We ran PBE0@PBE on ordered Hf₀.₅Zr₀.₅GeO₄ in I-4 and found that its calculated band gap is 6.65 eV.
We ran r²SCAN on Nb₄AsN₃ in C2 and found that its energy of formation is -0.82 eV per atom.